Computed values

a FePt(001)/cubic GeTe(100) stack was studied in r2SCAN+rVV10, where its minimum interfacial distance equals 2.49 Å and its dipole-induced potential shift at the interface equals -0.09 eV.
Within r2SCAN+rVV10 with HSE06 band edges, HfN(100) on top of Ca2ZnN2(001) (remark: this method failed a lab check: a barrier's change between two metals on one substrate) is found to have an n-SBH of 0.55 eV and a p-SBH of 1.05 eV.
Within r2SCAN+rVV10, a Th(111)/Cu2O(111) stack is found to have a minimum interfacial distance of 2.23 Å and a dipole-induced potential shift at the interface of -0.54 eV.
Within HSE06+SOC, Si0.0625Ge0.9375/MgS on GaAs(110) is found to have a valence band offset (Si0.0625Ge0.9375 relative to MgS) of 3.259 eV, a computed energy gap of Si0.0625Ge0.9375 of 0.736 eV and a computed energy gap of MgS of 4.532 eV.
Within r2SCAN+rVV10 with HSE06 band edges, the BeTe(100)/ZnGeAs2(100) heterojunction, fit 2 (remark: not checked against measurements) is found to have a valence band offset (BeTe relative to ZnGeAs2) of -0.11 eV and a conduction band offset (BeTe relative to ZnGeAs2) of 1.25 eV.
Within r2SCAN+rVV10, monolayer MoSe2 on Ta2Se is found to have an unrelaxed W_sep of 0.360 J/m², an interface distance d of 3.332 Å, a contact work function of 3.764 eV and a ΔE_vac on adding the sheet of 0.333 eV.
the Zr/a-ZrO2 interface was studied in r2SCAN (remark: a learned potential made the glass; this method failed a lab check: effective work function on HfO₂), where its Φm,eff equals 3.657 eV.
Within r2SCAN+rVV10 with HSE06 band edges, F-43m CdTe(110) on P-4m2 InGaSb2(100) [zincblende (110)], fit 3 (remark: this method missed its lab check) is found to have a valence band offset (CdTe relative to InGaSb2) of -0.83 eV and a conduction band offset (CdTe relative to InGaSb2) of 0.35 eV.
Within r2SCAN+rVV10, a MgF2(100)/Cu(110) stack (remark: an idealized interface; this method failed its lab check) is found to have an inverse interface capacitance with both electronic and lattice screening of -2.6 m²/F and an interface contribution to EOT (relaxed ions) of -0.9 Å.
Within r2SCAN+rVV10, a FeS2(100)/K3AuO(100) stack is found to have a work of separation W_sep of 0.50 J/m², a minimum interfacial distance of 2.63 Å and a dipole-induced potential shift at the interface of 1.64 eV.
Within r2SCAN with HSE06 band edges, an ErAs contact to GaN(000-1) (remark: this method failed its lab check; 4f levels left out) is found to have an n-SBH of 0.83 eV and a p-SBH of 2.32 eV.
Within r2SCAN+rVV10, a LaNi2(111)/GaSe(0001) (P63/mmc) stack is found to have a minimum interfacial distance of 2.31 Å and a dipole-induced potential shift at the interface of -2.29 eV.
the crystalline HfYN2/a-HfO2 interface, with 2 interfacial O atoms per nm² was studied in r2SCAN with HSE06 band edges (remark: a learned potential made the glass; doubtful), where its p-SBH equals 4.27 eV.
Within r2SCAN+rVV10, Nb(110) on HfSiO4(100) (zircon structure) is found to have an interface spacing of 1.84 Å.
Within r2SCAN+rVV10, a hexagonal NbN(10-10)/IrO2(110) stack is found to have a work of separation W_sep of 1.49 J/m², a minimum interfacial distance of 2.16 Å and a ΔΦ (NbN relative to IrO2) of -0.52 eV.
InAsP (P fraction 0.75)/AlAsSb (Sb fraction 0.5) on a (001) InP substrate was studied in HSE06+SOC, where its conduction band offset (AlAs0.5Sb0.5 relative to InAs0.25P0.75) equals 0.736 eV, its valence band offset (InAs0.25P0.75 relative to AlAs0.5Sb0.5) equals -0.263 eV, its computed energy gap of InAs0.25P0.75 equals 1.094 eV and its computed energy gap of AlAs0.5Sb0.5 equals 1.566 eV.